First-principles data

WC gives fluorite-type PtSn$_2$ an energy of formation of -0.48 eV/atom.
DFT (PBEsol) gives MoW$_2$N$_6$ (C222, orthorhombic) a shear modulus (Hill average) of 22.11 GPa, a Young's modulus (Hill average) of 61.95 GPa, a highest zone-centre vibration of the computed cell of 1172 cm⁻¹, an energy of mixing from WN2 and MoN2 in the P6422 structure of 2.630 meV/atom, a Poisson's ratio (Hill average) of 0.401 and a longitudinal speed of sound in a polycrystal of 5.233 km/s.